| compound | space group | functional | volume [Å³ per atom] |
|---|---|---|---|
| TaNb3In2C2 | P3m1 | r2SCAN | 15.8 |